Computed values

r2SCAN on HSE06 geometries gives a missing O atom next to Ga incorporated on the Zr sublattice (V_O–Ga_Zr) in monoclinic ZrO₂ [P2₁/c, #14] (charge 0, spin 1/2, on the O site with 3 Zr at a mean 2.09 Å, about C1 symmetry, nucleus: Zr with 7 O at 2.06 to 2.29 Å, 3.4 Å from the atom with the most spin) (remark: hardly checked against measurements for such a metal; this charge is never the stable one; much of the isotropic part may be the PAW potential's error; the isotropic part is numerically unsure by about 3 MHz; the orbital term is left out, and may be large; the isotropic part lacks core polarization; in a test radical the isotropic part was over 25% off the all-electron value) a ⁹¹Zr isotropic hyperfine coupling constant of -8.62 MHz.
HSE06 on r2SCAN geometries predicts that a Ga atom (bonded to 4 O; 3.43 Å from the defect) at an O vacancy holding one H (charge -1; as H on metal; the missing O was bonded to 2 In and 2 Zn; nearest metals In at 1.7 Å, Zn at 1.9 Å, In at 2.1 Å, Zn at 2.4 Å and Ga at 3.4 Å) in a-InGaZnO₄ cooled at a rate of 3 × 10¹² K/s (remark: such values missed their lab check; a learned potential made the glass; it may ionize in a larger cell; metals trap two of the electrons, and in HSE06 such forms are almost never as stable as charge +1) has a ⁷¹Ga quadrupole coupling constant (C_Q) of -18.5 MHz.
LAK on r2SCAN geometries predicts that an In atom (bonded to 5 O; 3.69 Å from the defect) (the higher in coupling of 2 such) at an O vacancy with one H 3.9 Å away (charge -1; as H on metal; the missing O was bonded to 1 In and 3 Zn; the metals nearest to the vacant site are Zn at 1.5 Å, Zn at 1.7 Å, Zn at 1.8 Å, Zn at 2.6 Å and Zn at 2.9 Å) in amorphous In-Zn oxide (In:Zn = 1:3) (remark: such values missed their lab check, which had only other elements; a learned potential made the glass; metals trap two of the electrons, and in HSE06 such forms are almost never as stable as charge +1) has a ¹¹⁵In NMR quadrupolar coupling parameter C_Q of 273 MHz.
HSE06-D3(BJ)//r2SCAN+rVV10 gives the reaction SbH3(g) → SbH2* + H* (dissociative adsorption; SbH2 goes to the Sn atom and H to the Ge atom) at the two atoms of one dimer (bare Ge and bare Sn) on 2×1-reconstructed Ge(001), otherwise H-terminated (2.56 nm² cell) (remark: r2SCAN+rVV10 missed its lab check on barriers; one fragment hasn't reached its own site) an activation barrier from the adsorbed state of 0.59 eV and a transition state energy with respect to the isolated reactants of -0.41 eV.
one-shot HSE06 on r2SCAN+rVV10 orbitals and geometries predicts that a vacuum-separated Hf₀.₅Zr₀.₅O₂ (001) slab containing 6 cation planes and constructed from the antipolar orthorhombic structure (space group Pbca) (indexed on a 10.0 × 5.2 × 5.1 Å cell, Hf and Zr in alternate planes, bare, doped with 1 Ge for Hf per 53 Å² cell, dopants in the middle layers) (remark: not checked against measurements; the k-mesh can miss a band edge) has a surface ionization potential on the side where the vacuum level lies higher of 7.90 eV, an ionisation energy on the lower-vacuum-level side of 7.79 eV, a higher-vacuum-level-side electron affinity of 2.82 eV, an electron affinity of the surface with the lower vacuum level of 2.71 eV and a theoretical bandgap energy (counting any surface states) of 5.08 eV.
RPBE//rev-vdW-DF2 gives the reaction O2* → 2 O* on Si-terminated Mo3Si(110) precovered with 17.0 O per nm² (1.35 nm² cell) (remark: the layer has a lower arrangement that the search missed; the surface itself rearranges; counts from the reactant's rearranged layer; the search may have missed a lower arrangement of the layer; may include a further rebuilding of the surface; any barrier to entering the layer is left out) a transition-state energy referenced to the vapour-phase reactant of -1.88 eV.
PBEsol predicts that a single Ru adatom at a type-A step edge (square microfacet) of Hf(0001) (remark: the same calculation in r2SCAN+rVV10 missed its lab check on metal adatoms) has an atomic adsorption energy at the ascending step edge, relative to the free atom (negative if bound) of -8.643 eV.
ωB97X-D3(BJ) predicts that an intermediate in the gas-phase ligand-exchange reaction Rh(CH₃)F₅ + Al(CH₃)₃ → Rh(CH₃)₂F₄ + Al(CH₃)₂F (quartet, whose only reacting bonds are the old Al-C and the new Al-F, off the path) has a length of the additional F-Al bond between the two reactants of 1.73 Å, a Mayer bond order for the additional inter-reactant F-Al bond of 0.73, a Σq_Hirshfeld (atoms of reactant 1) of -0.66 e and a sum of atomic spin populations over the first reactant of 1.06.
PBEsol ΔSCF on r2SCAN+rVV10 geometries gives an I atom (bonded to Ti, and to Ru of the surface; one of 2 alike) of intact adsorbed TiI4 on bare Ru(0001) surface (coverage 0.99 per nm²) (remark: not checked against measurements; partly dissociated, with a bond stretched by over 18%; at best metastable, as a reacted form is lower) a core-level I 3d5/2 binding-energy shift (relative to I bonded to Ti in gaseous titanium tetraiodide, after adding the adsorbate-free surface's work function) of -1.33 eV.
LAK on r2SCAN geometries predicts that a Ga atom (bonded to 4 O; 1.75 Å from the defect) at an O vacancy (charge +2; the missing O was bonded to 1 In and 2 Ga; nearest metals Ga at 1.7 Å, Ga at 2.3 Å, In at 2.5 Å, Ga at 3.0 Å and Ga at 3.2 Å) in amorphous In-Ga oxide (In:Ga = 1:5) (remark: such values missed their lab check; a learned potential made the glass) has a ⁷¹Ga quadrupole coupling constant (C_Q) of 11.1 MHz.
PBEsol at r2SCAN's lattice predicts that Mg on Si's site next to Ti on Si's site in 4H-SiC [P63mc] (4H polytype, charge -2, C1 symmetry) has a mean Mg–C distance (defect Mg to 4 C neighbours) of 2.083 Å.
r2SCAN predicts that La on Hf's site next to La on Hf's site in HfO2 [Pca21] (in its lowest form at each charge) (remark: not checked against measurements) has an algebraically smallest eigenvalue of P_ij, the elastic dipole tensor, in the 0 charge state (positive if the crystal expands) of 30.1 eV, a median of the three elastic dipole tensor eigenvalues for the defect with charge 0 (positive when the crystal tends to expand) of 36.3 eV and a P_1 in the 0 charge state (elastic dipole principal values ordered P_1 ≥ P_2 ≥ P_3, positive for dilatation of the crystal) of 47.1 eV.
PBEsol on rescaled r2SCAN geometries (VASP) predicts that substitutional Ga on the C site at the (111) intrinsic stacking fault in C [Fd3̄m, #227] (charge 0, with its carrier, as in a heavily doped crystal, relative to its site in the bulk) (remark: not checked against measurements) has a segregation energy in a hexagonally stacked layer 0.3 Å from the fault centre of -0.636 eV and a segregation energy in a hexagonally stacked layer 1.8 Å from the fault centre of -0.306 eV.
r2SCAN+rVV10//rev-vdW-DF2 gives cyclo[CCH₂CHCHCCHCHCH](ads) + O(ads) → cyclo[CCHCHCHCCHCHCH](ads) + OH(ads) on Rh(100) (remark: not checked against measurements) a reaction energy relative to isolated adsorbed species, without coadsorbate interactions of -0.18 eV.
HSE06 on r2SCAN geometries gives an O atom (bonded to 3 Ga; to 1 In and 2 Ga without the defect; 1.74 Å from the defect) at interstitial H (charge -1; as a hydroxyl; nearest metals Ga at 2.4 Å, In at 2.7 Å, Ga at 2.8 Å, Ga at 3.1 Å and Ga at 3.2 Å) in amorphous ternary oxide containing indium and gallium in a mole ratio of 1 to 2 (remark: such values missed their lab check; a learned potential made the glass; metals trap two of the electrons, and in HSE06 such forms are almost never as stable as charge +1; includes a lasting rearrangement of the glass) a ¹⁷O NMR quadrupolar coupling parameter C_Q of 4.20 MHz.
optB86b-vdW predicts that few-layer WSe₂ (7 layers, AbA BcB CaC AbA BcB CaC AbA stacking order) (sites lettered from the bottom, anions in capitals) (remark: not checked against measurements; sensitive to the choice of valence shells) has a binding energy per interface between layers of 24.87 meV/Å^2.
r2SCAN predicts that an O atom (bonded to 3 Ga; 2.66 Å from the defect) at an O vacancy holding two H (charge +2; as one H on metal and a hydroxyl; the missing O was bonded to 3 Ga; nearest metals Ga at 1.8 Å, Ga at 1.9 Å, Ga at 2.3 Å, Ga at 3.0 Å and Ga at 3.7 Å) in Ga₂O₃ in the amorphous state (remark: such values missed their lab check; a learned potential made the glass) has a ¹⁷O NMR quadrupolar coupling parameter C_Q of 5.74 MHz and a η_Q of 0.64.
r2SCAN on PBEsol geometries gives randomly placed Ni atoms on W sites in W [Im-3m] (3.0 per 100 lattice sites) a g(E_F), electronic density of states per atom at the Fermi level of 0.46 states/(eV atom).
r2SCAN gives an O vacancy with added F near the interface of nitrided SiO2 on the polar faces of 4H-SiC (0.9 Å into the amorphous SiO2 from interface 1, the Si face, (0001), of 4H-SiC against nitrided SiO2) (remark: one site in one model; not checked against measurements) a F binding energy at fixed charge state q = +1 (free-atom reference, positive = bound) of 6.80 eV, a F binding energy at fixed charge state q = 0 (free-atom reference, positive = bound) of 4.73 eV, a binding energy relative to an isolated F atom (positive if bound) with the Fermi level at the 4H-SiC valence band maximum of 6.54 eV, an energy gain on capture of a neutral F atom from vacuum (Fermi level at the centre of the 4H-SiC gap, positive if exothermic) of 5.24 eV and a F binding energy E_b (free-atom reference, positive if bound, E_F at the 4H-SiC CBM) of 4.93 eV.
r2SCAN+rVV10 gives GaN(0001) with NH₂ on three of every four top Ga atoms and NH₃ on the fourth, with adsorbed MoF₆ (coverage 0.95 per nm², intact) (remark: the gap nearly closes, so it's sensitive to the cell and method; the slab has an unscreened polarization field) a shortest nonbonded F···H distance between adsorbate F and surface H of 2.43 Å and a largest adsorption-induced change in Mo-F bond length of 0.030 Å.
PW6B95-D3(BJ)//ωB97X-D3(BJ) gives the gas-phase abstraction Nb(CH3O)5 + OH → Nb(CH3O)4(HCHO) + H2O (remark: the same calculation in ωB97M-V missed its lab check on activation energies) an activation enthalpy ΔH‡ at 298 K for the doublet pathway from isolated reactants of -76.4 kJ/mol.
HSE06-D3(BJ)//r2SCAN+rVV10 with a ωB97M-V cluster correction predicts that the etch step (*O)3Si(OH) + H2O(g) + H2O(g) → (*O)2Si(OH)2 + *OH + H2O(g) (H2O breaking the Si-O back bond, with a second H2O as the proton's relay) on amorphous SiO2 with 1.4 free OH per nm² (at the Si that starts bonded to O at 1.62, O at 1.63, O at 1.65 and O at 1.66 Å, whose 1.66 Å bond breaks, 1.45 nm² cell) (remark: not checked against measurements; one patch of a glass that a learned potential made; one site of one small amorphous model; the surface is metastable, as it has a lower form) has a co-adsorption energy of the two reactant molecules (negative if bound) of -1.29 eV, a ΔE (separated reactants → separated products) of -1.71 eV, a reaction energy from separated reactants to adsorbed products of -2.14 eV and a desorption energy E_des of the volatile product of 0.43 eV.
PBEsol ΔSCF on r2SCAN+rVV10 geometries gives a C atom (bonded to 3 H and Si; one of 2 alike) of intact adsorbed SiMe2Cl2 on clean TiN(100) surface (coverage 0.86 per nm²) (remark: its lab check passed, but had no case like this; partly dissociated, with a bond stretched by over 18%; at best metastable, as a reacted form is lower) a C 1s BE (vs. E_F, one-point calibration to experiment) of 284.95 eV.
transition-state theory on ωB97M-V//r2SCAN+rVV10 gives the reaction H* + H* → H2(g) (recombinative desorption) at two bonded surface atoms (Ga-H and As-H) on otherwise clean GaAs(110), strained by −1.5% in its plane (1.31 nm² cell) (remark: r2SCAN+rVV10 missed its lab check on barriers; a higher saddle may lie on the way) a common logarithm of the reaction rate constant over the barrier (s⁻¹) at T = 400 °C of 1.5, a common logarithm of the reaction rate constant over the barrier (s⁻¹) at T = 550 °C of 3.6 and a common logarithm of the reaction rate constant over the barrier (s⁻¹) at T = 700 °C of 5.1.
r2SCAN ΔSCF on r2SCAN+rVV10 geometries predicts that a C atom (bonded to H, 2 C and Pt; one of 2 alike) of intact adsorbed Pt(MeCp)Me3 on unpassivated silicon (100) in the p(2×2) tilted-dimer structure (coverage 0.85 per nm²) (remark: its lab check passed, but had no case like this; partly dissociated, with a bond stretched by over 18%; at best metastable, as a reacted form is lower) has an E_B(C 1s) (adsorbate-free surface E_vac = 0, calibrated to one experimental line) of 289.70 eV.
PBE0-D3(BJ)/SMD//B3LYP-D4 predicts that NH₃-assisted hydrolysis of the Si–N bond in the silicon nitride cluster model Si(NHSiH₃)₂(NH₂)-NHSiH₃ in aqueous solution (3 further explicit waters, etchant at 1 mol/L, associative path) (remark: this method missed its lab check; ωB97M-V's Si-N barriers are far below those from measured etch rates) has a Gibbs free energy barrier at 25 °C (largest rise from the reactants or any preceding minimum) of 60.2 kJ/mol and a log10(k_Eyring/s⁻¹) per bond at 25 °C with 1 mol/L etchant of 2.2.
r2SCAN predicts that an In atom (bonded to 6 O at 2.12 to 2.30 Å) in amorphous oxide with a metal composition of In:Ga:Zn = 2:1:1 (defect-free, quenched sample 8) (remark: such values missed their lab check, which had only other elements; a learned potential made the glass) has a ¹¹⁵In NMR quadrupolar coupling parameter C_Q of -98 MHz and a η_Q of 0.85.
optB88-vdW//rev-vdW-DF2 gives the reaction Mo((CH3)3CN)2(N(CH3)2)2* → Mo((CH3)3CN)2(CH3NCH2)(N(CH3)2)* + H* on Mo(321) precovered with 7.8 H per nm² (1.67 nm² cell) (remark: the same calculation in rev-vdW-DF2 missed its lab check on clean surfaces' barriers; the clean surface's value is doubtful) a transition-state destabilization relative to the clean surface, both energies referenced to the gas (positive = less stable) of 0.87 eV.
LAK on r2SCAN geometries predicts that SrTiO₃ in the cubic Pm-3m structure with 12.5% of the Sr atoms replaced by La (2.1×10²¹ cm⁻³) (periodic array of neutral dopants, at the undoped r2SCAN lattice, no spin-orbit coupling) (remark: not checked against measurements; forms that distort the whole host were lower) has a mean energy of the La f level in the conduction band (above the valence band edge) of 5.21 eV, a bottom of the La f level in the conduction band (above the valence band edge) of 4.89 eV, a top of the La f level in the conduction band (above the valence band edge) of 5.34 eV, a filling of the La f level in the conduction band of 0.0 % and a share on La of the La f level in the conduction band of 82 %.
HSE06 on r2SCAN geometries predicts that an In atom (bonded to 5 O; 2.77 Å from the defect) at an O vacancy holding two H (charge +2; as one H on metal and a hydroxyl; the missing O was bonded to 4 In; nearest metals In at 2.1 Å, In at 2.1 Å, In at 2.4 Å, In at 2.6 Å and In at 3.5 Å) in In₂O₃ in the amorphous state (remark: such values missed their lab check, which had only other elements; a learned potential made the glass) has a ¹¹⁵In NMR quadrupolar coupling parameter C_Q of -183 MHz.
r2SCAN+rVV10 gives the reaction Mn(OH)* + Cl* → Mn vacancy + MnCl(OH)(g) at a top Mn atom (originally bonded to 5 Cl) on MnCl2(10-14) (1.58 nm² cell) (remark: not checked against measurements) a desorption energy of the volatile etch product of 3.35 eV.
r2SCAN ΔSCF gives C on Si's site next to Hf on Si's site in β-Si3N4 [P63/m] (charge -2, atom: N with 1 C at 1.31 Å, 1 Si at 1.74 Å and 1 Hf at 2.11 Å, 1.3 Å from the defect) (remark: such values missed their lab check) a N 1s core-level shift relative to the same site in the perfect crystal of -0.50 eV, a N 1s XPS chemical shift vs. the mean of all nitrogen sites in the defect-free crystal of -0.81 eV, an initial-state contribution to the N 1s core-level shift relative to the same site in the perfect crystal of -0.21 eV and a screening contribution to the N 1s binding-energy shift with respect to the corresponding site in the pristine crystal of -0.29 eV.